First-principles data

formula & space group & case & theory & remark & result \\
\hline
TaNb₂N₃ & Amm2 & +1% uniaxial deformation along [100] & DFT (PBE) & - & distance from N to its farthest first-shell neighbor 2.232 Å; mean strain normal to the load axis -0.203 % \\
YGaAlN₃ & P2₁ & +0.8% uniaxial deformation along [010] & DFT (PBE) & - & distance from N to its farthest first-shell neighbor 2.023 Å; mean strain normal to the load axis -0.221 % \\
HfTaNbN₃ & Imm2 & +1.2% uniaxial deformation along [001] & DFT (PBE) & - & distance from N to its farthest first-shell neighbor 2.403 Å; mean strain normal to the load axis -0.345 % \\
HfZrN₂ & C2/m & +3% uniaxial deformation along [001] & DFT (PBE) & - & distance from N to its farthest first-shell neighbor 2.363 Å; mean strain normal to the load axis -0.577 % \\
Ge₃Si₃N₈ & Cc & +2% isotropic strain within the (100) plane & DFT (PBE) & - & distance from N to its farthest first-shell neighbor 1.902 Å; relative change in the (100) interplanar spacing -1.280 % \\
BaCaNI & Pmm2 & under 2 GPa pressure & DFT (PBEsol) & - & distance from N to its farthest first-shell neighbor 2.496 Å; volumetric change -5.727 % \\
In2GaAlN4 & Cm & +1.5% uniaxial strain along [100] & DFT (PBE) & - & distance from N to its farthest first-shell neighbor 2.200 Å; mean strain normal to the load axis -0.398 % \\
Hf2VCN2 & Immm & +1.2% biaxial strain in the (001) plane & DFT (PBE) & doubtful & distance from N to its farthest first-shell neighbor 2.270 Å; relative change in the (001) interplanar spacing -0.797 % \\
InAl2N3 & Cm & -2.4% biaxial strain in the (010) plane & DFT (PBE) & - & distance from N to its farthest first-shell neighbor 2.163 Å; relative change in the (010) interplanar spacing 1.847 % \\
AlP2N3 & C2/m & -0.5% biaxial strain in the (001) plane & rev-vdW-DF2 & - & distance from N to its farthest first-shell neighbor 1.890 Å; relative change in the (001) interplanar spacing 0.513 % \\
AlB₃N₄ & Imm2 & under 6 GPa pressure & PBE+D3(BJ) & - & distance from N to its farthest first-shell neighbor 1.559 Å; volumetric change -11.71 % \\
Sc₃Y₂Al₃N₈ & Cm & -1.6% isotropic strain within the (010) plane & DFT (r2SCAN) & - & distance from N to its farthest first-shell neighbor 2.363 Å; relative change in the (010) interplanar spacing 1.215 % \\
GeSi₂N₄ & Pm & -2% isotropic strain within the (100) plane & DFT (PBEsol) & - & distance from N to its farthest first-shell neighbor 1.825 Å; relative change in the (100) interplanar spacing 1.579 % \\
Sc₄InAl₂GaN₈ & P2/m & +2% uniaxial deformation along [010] & DFT (PBEsol) & - & distance from N to its farthest first-shell neighbor 2.325 Å; mean strain normal to the load axis -0.393 % \\
TaVN₂ & Pmm2 & -2% uniaxial deformation along [100] & DFT (PBE) & - & distance from N to its farthest first-shell neighbor 2.170 Å; mean strain normal to the load axis 0.316 % \\
Ti₃HfCN₃ & Amm2 & +1.5% isotropic strain within the (100) plane & DFT (PBE) & - & distance from N to its farthest first-shell neighbor 2.273 Å; relative change in the (100) interplanar spacing -0.863 % \\
W₃Mo₂N₅ & Amm2 & - & DFT (PBEsol) & - & distance from N to its farthest first-shell neighbor 2.209 Å \\
Ta₃N₅ & Imm2 & +3% isotropic strain within the (001) plane & DFT (r2SCAN) & - & distance from N to its farthest first-shell neighbor 2.390 Å; relative change in the (001) interplanar spacing -1.203 % \\
Ta₂Nb₃C₂N₃ & Amm2 & - & DFT (r2SCAN) & - & distance from N to its farthest first-shell neighbor 2.254 Å \\
Ti₃Nb₂N₅ & Immm & -1% isotropic strain within the (001) plane & DFT (r2SCAN) & - & distance from N to its farthest first-shell neighbor 2.226 Å; relative change in the (001) interplanar spacing 0.886 % \\
Sc4InN5 & C2/m & -1.6% biaxial strain in the (001) plane & DFT (PBE) & - & distance from N to its farthest first-shell neighbor 2.364 Å; relative change in the (001) interplanar spacing 1.018 % \\
HfTi₃N₂ & Amm2 & +1% uniaxial deformation along [010] & DFT (PBEsol) & - & distance from N to its farthest first-shell neighbor 2.188 Å; mean strain normal to the load axis -0.184 % \\
AlBN₂ & Amm2 & under 2 GPa pressure & rev-vdW-DF2 & - & distance from N to its farthest first-shell neighbor 1.559 Å; volumetric change -4.874 % \\
orthorhombic MgGeN2 & Pna21 & +3% biaxial strain in the (100) plane & DFT (LDA) & - & distance from N to its farthest first-shell neighbor 2.135 Å; relative change in the (100) interplanar spacing -2.152 % \\
HfZr2N3 & Cm & -1.2% uniaxial strain along [001] & DFT (r2SCAN) & - & distance from N to its farthest first-shell neighbor 2.312 Å; mean strain normal to the load axis 0.357 % \\
Ga₂B₃N₃P₂ & Cm & under 10 GPa pressure & DFT (PBE) & - & distance from N to its farthest first-shell neighbor 1.799 Å; volumetric change -5.013 % \\
Sc4In3N7 & C2/m & -2% uniaxial strain along [010] & DFT (PBE) & - & distance from N to its farthest first-shell neighbor 2.378 Å; mean strain normal to the load axis 0.610 % \\
Sc₂AlInN₄ & Imma & under 9 GPa pressure & DFT (PBEsol) & - & distance from N to its farthest first-shell neighbor 2.285 Å; volumetric change -3.823 % \\
Ti3MoN2 & Imm2 & +0.75% uniaxial strain along [010] & DFT (r2SCAN) & - & distance from N to its farthest first-shell neighbor 2.107 Å \\
Ge₂SiN₄ & Cc & -2% uniaxial deformation along [010] & DFT (r2SCAN) & - & distance from N to its farthest first-shell neighbor 1.873 Å \\
Ta₅WN₃ & Cm & -3% isotropic strain within the (100) plane & DFT (r2SCAN) & - & distance from N to its farthest first-shell neighbor 2.161 Å; relative change in the (100) interplanar spacing 2.571 % \\
ZrNb₂N₃ & Immm & -2.4% isotropic strain within the (100) plane & DFT (PBE) & - & distance from N to its farthest first-shell neighbor 2.294 Å; relative change in the (100) interplanar spacing 2.125 % \\